- an As dangling bond (backed by one Al, one Ga and one In) with added NH2 near the interface of Al2O3 on As-terminated In0.5Ga0.5As(001), 1.1 Å into the In0.5Ga0.5As from interface 1, the upper As-terminated (001) face of In0.5Ga0.5As against Al2O3: r2SCAN (remark: one site in one model; shallow levels aren't counted; a lower structure may be missing; the passivant also bonds to other atoms) equilibrium defect charge state across the full band gap of In0.5Ga0.5As 0.00 e